First-principles data

LiRhCu6 in P-6m2 | r²SCAN | average Bader volume of Li 3.1 Å3 | average Bader volume of Rh 15.8 Å3 | average Bader volume of Cu 12.8 Å3
Y3Ir8Cu in R3m | r²SCAN | CIELAB lightness 87 | a* value 0.00 | b* coordinate in CIELAB colour space 3 | chroma C* 3
BaAu2S2 in I41/amd | r2SCAN+rVV10 | second-order elastic constant C11 73.2 GPa | second-order elastic constant C12 10.3 GPa | second-order elastic constant C13 31.0 GPa | second-order elastic constant C33 108 GPa | second-order elastic constant C44 4.4 GPa | second-order elastic constant C66 5.1 GPa
Hf2ZnN in R-3m | r²SCAN | main component V_zz of the EFG tensor at Hf 10.9 ×10²¹ V/m² | asymmetry parameter of the electric field gradient at Hf 0.00 | size of the Hf NMR quadrupolar coupling C_Q 888 MHz | highest nuclear quadrupole resonance frequency of hafnium 190 MHz | main component V_zz of the EFG tensor at Zn -11.0 ×10²¹ V/m² | asymmetry parameter of the electric field gradient at Zn 0.00
CeCr2VO6 in R3 | r2SCAN+U shifted to the HSE06 gap | theoretical onset energy in excess of the band gap E_g 0.02 eV | optical absorption edge at 10 μm⁻¹ (direct transitions only) 2.32 eV | α_dir(589 nm) 0.00 per μm | maximum theoretical PV efficiency for a 0.5-micrometer-thick absorber (direct absorption only) 6.1 %
Sc8RhGa2 in C2/m | r²SCAN | rigidity modulus 30.6 GPa | elastic modulus 80.6 GPa | transverse contraction ratio 0.32 | crystal density 4.31 g cm⁻³ | bulk modulus B 73.6 GPa | universal anisotropic index 1.2
La2Au4Zn3In in P-4m2 | r²SCAN | Fermi-level density of states g(E_F) in the presence of SOC 0.68 per eV per atom
Mg2Pt9Ga in P4/mmm | r²SCAN | average Bader volume of Mg 4.9 Å3 | average Bader volume of Pt 17.9 Å3 | average Bader volume of Ga 10.2 Å3